crystal	case	functional	remark	mean reaction energy per molecule [eV]	reaction energy of putting back the most weakly held molecule [eV]
bare Mo(110)	full inhibitor layer of thiophene (bound by thiophene → C4H4S*), 1.54 nm² cell, 2.6 molecules per nm²	rev-vdW-DF2//r2SCAN+rVV10	r2SCAN+rVV10 missed its lab check on layers' densities and losses; a denser layer of further products may form	-4.07	-4.04
bare W(110)	full inhibitor layer of ethanethiol (bound by EtSH → C2H5S* + ½ H2), 1.48 nm² cell, 6.1 molecules per nm²	rev-vdW-DF2//r2SCAN+rVV10	r2SCAN+rVV10 missed its lab check on layers' densities and losses; the full layer's count is a toss-up	-2.27	-2.22
bare TiN(100)	full inhibitor layer of hexafluoroacetylacetone (enol) (bound by Hhfac → C5HO2F6* + ½ H2), 1.78 nm² cell, 2.8 molecules per nm²	r2SCAN+rVV10	this method missed its lab check on layers' densities and losses; the full layer is bonded otherwise than a lone molecule	-2.81	-2.12
amorphous HfO<sub>2</sub> surface bearing 6.7 OH groups per nm²	full inhibitor layer of iodoethane (bound by EtI → C2H5* + I*), 1.19 nm² supercell, coverage of 1.7 molecules/nm²	rev-vdW-DF2//r2SCAN+rVV10	r2SCAN+rVV10 missed its lab check on layers' densities and losses; one patch of a glass that a learned potential made	-1.08	-1.00